DFT results

| crystal | space group | case | functional | energy relative to the unstrained structure [meV per atom] | mean in-plane normal stress in the tension-positive convention [GPa] |
|---|---|---|---|---|---|
| Cd4SSe2Te | Pm | under biaxial strain of +2% in the (001) plane | PET-MAD-S 1.6 (machine-learned potential) | 4.779 | 1.307 |